According to r2SCAN, Sr₂MgAu₃Sn₄ (P4̄m2) has a quadrupole coupling size (Mg) of 4.53 MHz and a highest NQR line (Mg) of 1.36 MHz.